Calculated properties

columbite magnesium metaniobate by HSE06 => magnetic moment per atom 0.00 μB/atom
Ta3O7F (Cmm2) by r2SCAN+rVV10 => magnetic moment per atom 0.00 μB/atom
Li3LaSbP (P2/m) by r2SCAN => magnetic moment per atom 0.00 μB/atom
LiCdZn (Pnma) by r2SCAN => magnetic moment per atom 0.00 μB/atom
Ba2AgSb (Fm-3m) by HSE06 => magnetic moment per atom 0.00 μB/atom
Ni2FeSi (P4/mmm) by r2SCAN => magnetic moment per atom 0.00 μB/atom
ScRhH4 (P4/mmm) by r2SCAN => magnetic moment per atom 0.00 μB/atom
sodium stannite (P2_12_12_1) by r2SCAN+rVV10 => magnetic moment per atom 0.00 μB/atom
Ca3GeS4 (R3m) by HSE06 => magnetic moment per atom 0.00 μB/atom
BaP3 (C2/m) by r2SCAN+rVV10 => magnetic moment per atom 0.00 μB/atom
caesium arsenate (Imm2) by r2SCAN => magnetic moment per atom 0.00 μB/atom
LaIrB (I41md) by PBE => magnetic moment per atom 0.00 μB/atom
RbCd(CO3)F (P-6m2) by r2SCAN => magnetic moment per atom 0.00 μB/atom
caesium diuranate (C2/m) by r2SCAN => magnetic moment per atom 0.00 μB/atom
RbNaBaH4 (I4mm) by r2SCAN => magnetic moment per atom 0.00 μB/atom
Re2AlSi (P2_1) by r2SCAN => magnetic moment per atom 0.00 μB/atom
NiGaGe (F-43m) by PBEsol => magnetic moment per atom 0.00 μB/atom
Mg5CuSn3 (P3m1) by r2SCAN => magnetic moment per atom 0.00 μB/atom
(H3O)MgF3 (R3) by PBEsol => magnetic moment per atom 0.00 μB/atom
Rb2AgVSe4 (Fddd) by r2SCAN+rVV10 => magnetic moment per atom 0.00 μB/atom
Rb2CoH5 (P4/mmm) by r2SCAN => magnetic moment per atom 0.00 μB/atom
Li2Ba4Cd3As6 (Cmcm) by r2SCAN+rVV10 => magnetic moment per atom 0.00 μB/atom
SbCO2I3 (P4/mmm) by r2SCAN+rVV10 => magnetic moment per atom 0.00 μB/atom
BaPd2BiSb (P4/nmm) by r2SCAN => magnetic moment per atom 0.00 μB/atom